DFT results

formula, symmetry, system, functional, result
Li2ScAlS4, "C2, monoclinic", -, r2SCAN meta-GGA, r2SCAN high-frequency relative permittivity 5.94
Ac3BiFe4O12, "R3, rhombohedral", -, r²SCAN+U, ΔH_f -2.51 eV/atom
IrPTe, Pca21, "temperature: 300, mass of: Te, mass: 79.0", "Boltzmann equation in r²SCAN, with Te's mass set to 79", "Tr(κ_ph)/3 at T = 300 K from the phonon Boltzmann equation at the r2SCAN level, with one atomic species assigned a different mass 26.58 W m⁻¹ K⁻¹; maximum directional κ_L at 300 K from the r2SCAN phonon Boltzmann transport equation with one element's mass modified 29.44 W m⁻¹ K⁻¹; r2SCAN BTE phonon thermal conductivity κ_ph in the direction of poorest heat conduction at 300 K, with one element assigned a different mass 22.29 W m⁻¹ K⁻¹; ratio of maximum to minimum directional lattice thermal conductivity at 300 K from the Boltzmann transport equation with r2SCAN and an altered atomic mass for one element 1.32; isotopically pure average lattice thermal conductivity at 300 K (r2SCAN, BTE, one element's mass changed) 27.22 W m⁻¹ K⁻¹; average frequency-normalised phonon broadening at 300 K from Boltzmann transport in r2SCAN with a modified mass for one element 0.26 %"
Ti4ON4, "I4/mmm, tetragonal", -, r2SCAN meta-GGA, ΔH_f -2.06 eV/atom
Li5MgHf18N24, "P-3m1, trigonal", -, r2SCAN meta-GGA, shear modulus 192 GPa; Young's modulus 461 GPa
MgSb2Te4, "R-3m, rhombohedral", -, phonons at Γ and the response to a field (r²SCAN+rVV10), static relative permittivity supplied to AMSET 72.3; effective polar optical phonon energy 19 meV
CaBe2N2, "I4/mcm, tetragonal", -, r2SCAN meta-GGA, ΔH_f -1.27 eV/atom
Cs3AsTe3, "P21/c, monoclinic", (102)-oriented surface, r²SCAN+rVV10, γ_surf 0.25 J/m2